Simulation summary

gaseous CFClBr2, name: dibromochlorofluoromethane | ωB97M-V//ωB97X-D3(BJ) | first vertical ionization energy 10.74 eV
gaseous PFCl, name: chlorofluorophosphorus | B2GP-PLYP-D3(BJ)//ωB97X-D3(BJ) (remark: not checked against measurements) | first vertical ionization energy 8.92 eV | adiabatic ionisation energy 8.71 eV | vertical electron affinity EA_v 0.85 eV | adiabatic EA 1.12 eV | vertical detachment energy of the anion 1.33 eV
gaseous ZrCl3(NCO), name: trichloro(isocyanato)zirconium | B2GP-PLYP-D3(BJ)//ωB97X-D3(BJ) (remark: not checked against measurements) | first vertical ionization energy 11.57 eV | adiabatic ionisation energy 11.07 eV | vertical electron affinity EA_v 0.95 eV | adiabatic EA 1.56 eV | vertical detachment energy of the anion 2.24 eV
gaseous CF3CHF, name: 1,2,2,2-tetrafluoroethyl radical | CCSD(T)//ωB97X-D3(BJ) (remark: not checked against measurements) | first vertical ionization energy 10.33 eV | vertical electron affinity EA_v 0.63 eV | vertical detachment energy of the anion 2.35 eV
gaseous ZnMe(OEt), name: ethoxo(methyl)zinc | ωB97M-V//ωB97X-D3(BJ) (remark: not checked against measurements) | first vertical ionization energy 9.27 eV | adiabatic ionisation energy 8.87 eV
gaseous SiBr(OMe)3, name: bromotrimethoxysilane | B2GP-PLYP-D3(BJ)//ωB97X-D3(BJ) (remark: not checked against measurements) | first vertical ionization energy 10.60 eV | adiabatic ionisation energy 9.78 eV
gaseous ZrF2(OH)2, name: difluorodihydroxozirconium | r2SCAN-D4//ωB97X-D3(BJ) (remark: not checked against measurements) | first vertical ionization energy 11.46 eV | adiabatic ionisation energy 11.05 eV
gaseous Mo(CO)3, name: tricarbonylmolybdenum | B2GP-PLYP-D3(BJ)//ωB97X-D3(BJ) | first vertical ionization energy 8.45 eV
gaseous WO2Et2, name: diethyldioxotungsten | PBE0-D3(BJ)//ωB97X-D3(BJ) (remark: not checked against measurements) | first vertical ionization energy 9.89 eV | adiabatic ionisation energy to the rearranged cation 9.30 eV | vertical electron affinity EA_v 0.62 eV | adiabatic EA 1.17 eV | vertical detachment energy of the anion 1.87 eV
gaseous PdH2, name: palladium dihydride | B2GP-PLYP-D3(BJ)//ωB97X-D3(BJ) (remark: not checked against measurements; a species has a lower, rearranged form; spin-contaminated) | first vertical ionization energy 9.42 eV
gaseous CoO, name: cobalt monoxide | B2GP-PLYP-D3(BJ)//ωB97X-D3(BJ) (remark: not checked against measurements; spin-contaminated) | first vertical ionization energy 8.07 eV | adiabatic ionisation energy 8.08 eV | vertical electron affinity EA_v 1.93 eV
gaseous Sb(CF3)3, name: tris(trifluoromethyl)antimony | ωB97M-V//ωB97X-D3(BJ) (remark: not checked against measurements) | first vertical ionization energy 10.78 eV | adiabatic ionisation energy 10.08 eV | vertical electron affinity EA_v 0.30 eV | adiabatic EA 1.38 eV | vertical detachment energy of the anion 3.12 eV
gaseous InMe3(SMe2), name: (dimethyl sulfide)trimethylindium | r2SCAN-D4//ωB97X-D3(BJ) (remark: not checked against measurements) | first vertical ionization energy 8.03 eV | adiabatic ionisation energy 7.14 eV
gaseous GaMe(OMe), name: methoxo(methyl)gallium | B2GP-PLYP-D3(BJ)//ωB97X-D3(BJ) (remark: not checked against measurements) | first vertical ionization energy 7.54 eV | adiabatic ionisation energy 6.51 eV | vertical electron affinity EA_v 0.96 eV | adiabatic EA 1.38 eV | vertical detachment energy of the anion 1.65 eV
gaseous SiI(NMe2)2, name: bis(dimethylamido)iodosilicon | PBE0-D3(BJ)//ωB97X-D3(BJ) (remark: not checked against measurements) | first vertical ionization energy 6.98 eV | adiabatic ionisation energy 5.84 eV | vertical electron affinity EA_v 0.85 eV | adiabatic EA 1.84 eV | vertical detachment energy of the anion 2.65 eV
gaseous MoCl4(OtBu), name: (tert-butoxo)tetrachloromolybdenum | r2SCAN-D4//ωB97X-D3(BJ) (remark: not checked against measurements) | first vertical ionization energy 8.19 eV | adiabatic ionisation energy to the rearranged cation 7.84 eV | vertical electron affinity EA_v 2.08 eV | adiabatic EA 3.18 eV | vertical detachment energy of the anion 3.42 eV
gaseous GaHFCl, name: chlorofluorohydridogallium | r2SCAN-D4//ωB97X-D3(BJ) (remark: this method's mean absolute error is over its lab check's limit) | first vertical ionization energy 11.68 eV
gaseous Al(OAc)3, name: tris(acetato)aluminium | B2GP-PLYP-D3(BJ)//ωB97X-D3(BJ) (remark: not checked against measurements; an electronic state is unsure) | first vertical ionization energy 11.12 eV
gaseous HNO, name: nitroxyl | PBE0-D3(BJ)//ωB97X-D3(BJ) (remark: not checked against measurements) | first vertical ionization energy 10.43 eV | adiabatic ionisation energy 10.01 eV | adiabatic EA 0.52 eV | vertical detachment energy of the anion 0.99 eV
gaseous Nb(NtBu)Br2, name: dibromo(tert-butylimido)niobium | r2SCAN-D4//ωB97X-D3(BJ) (remark: not checked against measurements) | first vertical ionization energy 7.78 eV | adiabatic ionisation energy 7.38 eV | vertical electron affinity EA_v 1.40 eV | adiabatic EA 1.71 eV | vertical detachment energy of the anion 1.90 eV
gaseous AlH2(OiPr), name: dihydrido(isopropoxo)aluminium | B2GP-PLYP-D3(BJ)//ωB97X-D3(BJ) (remark: not checked against measurements) | first vertical ionization energy 10.44 eV | adiabatic ionisation energy 9.53 eV | adiabatic EA 0.06 eV | vertical detachment energy of the anion 0.89 eV
gaseous CoOI, name: iodooxocobalt | B2GP-PLYP-D3(BJ)//ωB97X-D3(BJ) (remark: not checked against measurements; includes a large, rough spin-orbit shift) | first vertical ionization energy 9.72 eV
gaseous Me2O, name: dimethyl ether | r2SCAN-D4//ωB97X-D3(BJ) (remark: this method's mean absolute error is over its lab check's limit) | first vertical ionization energy 9.78 eV
gaseous GeCl3(OEt), name: trichloro(ethoxy)germane | PBE0-D3(BJ)//ωB97X-D3(BJ) (remark: not checked against measurements) | first vertical ionization energy 10.68 eV | vertical electron affinity EA_v 0.24 eV | adiabatic EA 1.65 eV | vertical detachment energy of the anion 3.30 eV